DFT-r2SCAN gives an ordered alloy with Ta substituting for 1 of 16 Mo atoms in Mo (molybdenum) (Im-3m) (Mo$_{15}$Ta (Pm-3m), neutral cell, [100] uniaxial tension with lateral and shear stresses relaxed) a true stress at 1% tensile strain of 3.95 GPa, a true stress at 2.5% tensile strain of 9.41 GPa, a true stress at 5% tensile strain of 17.5 GPa, a true stress at 7.5% tensile strain of 24.3 GPa, a true stress at 10% tensile strain of 29.0 GPa and a true stress at 12.5% tensile strain of 31.1 GPa.

DFT-HSE06 predicts that the Mn_W+O_Se complex, two substituents on neighbouring sites, in isolated free-standing monolayer 2H-WSe$_2$ (remark: a hybrid suits the metal reservoir poorly; a lower bound, as the guest's own compounds aren't counted; not checked against measurements) has a formation energy of the neutral defect in the W-rich limit, μ_Mn from α-Mn, μ_O from O$_2$ gas of -0.56 eV and a formation energy of the neutral defect in the Se-rich limit, μ_Mn from α-Mn, μ_O from O$_2$ gas of -1.53 eV.

LDA on r2SCAN+rVV10 geometries predicts that a shorted capacitor of tetragonal (P4mm) PbZr0.5Ti0.5O3 (001) between Al(001) electrodes (16 cation planes thick, ending in (Zr,Ti)O2 below and PbO above, ordered alloy, fcc Al strained to fit the film, abrupt single-domain model, polarized away from the top interface) (remark: not checked against measurements) has an internal electric field along the film normal (positive along the polarization) of -1.7 MV/cm.

RPBE on r2SCAN geometries predicts that Pd substituted at the Ti position in non-crystalline Ru$_{50}$Ti$_{50}$ (averaged over sites) (remark: not checked against measurements; a learned potential made the glass; only 1 site gave a value) has a substitutional formation energy referenced to bulk Pd and bulk Ti of 0.49 eV.